We ran r2SCAN + a Boltzmann size-effect model on CuPt₇ (Fm3̄m, cubic) ((111) top surface, current in that plane and perpendicular to [10-1], single crystal with fully diffuse surfaces) (remark: not checked against measurements; its bulk resistivity comes from a calculation that missed its lab check) and found that its resistivity at 295 K for a film thickness of 5 nm is 13.2 μΩ·cm, its resistivity at 295 K for a film thickness of 10 nm is 11.6 μΩ·cm and its resistivity at 295 K for a film thickness of 20 nm is 10.8 μΩ·cm.

When the gas-phase ligand exchange WCl6 + AlH3 → WHCl5 + AlH2Cl is calculated with CCSD(T)//ωB97X-D3(BJ) (remark: not checked against measurements), the enthalpy change of the reaction at 298 K is -87.4 kJ mol⁻¹.

We ran HSE06 on r2SCAN geometries on an O atom (bonded to 2 In and 2 Zn at 1.92 to 2.46 Å) in amorphous InGaZnO4 of low density (4.75 g/cm³) (defect-free, quenched sample 2) (remark: such values missed their lab check; a learned potential made the glass) and found that its ¹⁷O quadrupolar coupling constant C_Q is 3.82 MHz.

When one H2 molecule in amorphous SiO2 is calculated with rev-vdW-DF2 on r2SCAN+rVV10 geometries (remark: not checked against measurements; a learned potential made the glass; in some cells one of the path's saddles is unconfirmed, so the barrier may be too low), the activation energy for permeation, from the gas phase to the top of the easiest path through the glass (median of 5 cells) is 0.32 eV and the overall diffusion barrier along the optimal minimum-energy path (MEP) through the glass, referenced to the lowest-energy site (5-cell median) is 0.45 eV.

When dissolved Ru in Nb (Im-3m) is calculated with r2SCAN meta-GGA (remark: this method missed its lab check), the Q_int (equilibrium, from the most stable site) is 3.49 eV.

When the reaction PhSH → SPh* + H* (by S-H scission, opening one of the surface's Si-N bonds; PhSH = benzenethiol) on amorphous Si₃N₄ surface with 4.3 NH₂ nm⁻² and 4.3 NH nm⁻² (1.16 nm² cell, gas at 10 Pa) is calculated with transition-state theory on r2SCAN+rVV10 (remark: this method missed its lab check on sticking probabilities; a lower path may exist; its edge-sharing tetrahedra may be unusually reactive; one patch of a glass that a learned potential made; the product can fall back, so it assumes a further step that takes 1 s; the slab has a lower form; with estimated vibrations), the log10(r_net / s⁻¹) per site at 150 °C, competing reactions neglected is -7.0, the log10(r_net / s⁻¹) per site at 250 °C, competing reactions neglected is -8.3, the log10(r_net / s⁻¹) per site at 350 °C, competing reactions neglected is -9.3 and the log10(r_net / s⁻¹) per site at 450 °C, competing reactions neglected is -9.9.

We ran harmonic transition-state theory on rev-vdW-DF2 on the reaction Ru(dmbd)(CO)3* → Ru(CO)3* + dmbd* on Ru(0001) precovered with 10.1 H per nm² (1.59 nm² cell, dmbd: 2,3-dimethylbutadiene) (remark: this method missed its lab check on clean surfaces' barriers; the search may have missed a lower arrangement of the layer; a lower path may have been missed; only an estimate, as no saddle converged; may be too fast, as any rise to the separated fragments isn't counted) and found that its log10 of the rate constant of the forward reaction in s⁻¹ at 200 °C is 4.3, its log10 of the rate constant of the forward reaction in s⁻¹ at 300 °C is 6.1, its log10 of the rate constant of the forward reaction in s⁻¹ at 400 °C is 7.4 and its log10 of the unblocked reaction probability per gas-surface encounter at 300 °C (no blocking by the layer) is 0.0.

We ran PBE0-D3(BJ) on r2SCAN+rVV10 geometries on one He atom in organosilicate glass (SiCOH) with one methyl group to each Si (modelled as Si22C22O33H66) (at one cell's bottleneck, centred 1.33 Å from the nearest atom of the undisturbed glass, closest contact He to H 2.20 Å) (remark: not checked against measurements; the glass is a bond-switching model) and found that its activation energy for permeation, from the gas phase to the top of the easiest path through the glass is 0.19 eV and its activation energy for diffusion, from the most stable site to the top of the easiest path through the glass is 0.23 eV.

When CH₃C(CH)OH(ads) on RhAl(110) with Al/Rh termination is calculated with rev-vdW-DF2, the closest C(ads)–Rh(surf) contact is 2.10 Å, the closest C(ads)–Al(surf) contact is 2.36 Å, the closest O(ads)–Al(surf) contact is 2.01 Å, the length of the longest C-H bond within the adsorbed species is 1.11 Å, the r_max(C–C), adsorbate-internal bonds is 1.50 Å and the d_C–O of the adsorbed species is 1.46 Å.

When the second transition state in the aqueous cleavage of the B-O bond of B(OH)2-OSi(OH)3 (a cluster model of borosilicate glass) by H2PO4⁻ (3 further explicit waters, etchant at 1 mol/L, associative path; at this point: H transfer) is calculated with ωB97M-V/SMD//B3LYP-D4, the bond order (Wiberg) of the B–O linkage to the departing fragment is 0.55, the intrinsic atomic orbital (IAO) charge on the B center is 0.88 e and the leaving O atom charge (IAO) is -0.82 e.

When I⁺ fragment ion production via e⁻ + RuI(CO)₃ → Ru(CO)₃ + I⁺ + 2e⁻ in the gas phase is calculated with PBE0-D3(BJ)//ωB97X-D3(BJ) (remark: not checked against measurements; includes a large, rough spin-orbit shift), the thermodynamic threshold energy at 0 K is 12.93 eV.

When N2H4 adsorbed on bare Pt(111) (coverage 0.94 per nm², intact) is calculated with RPBE (remark: the same calculation in r2SCAN+rVV10 missed its lab check), the adsorption energy (negative if bound) is -0.81 eV.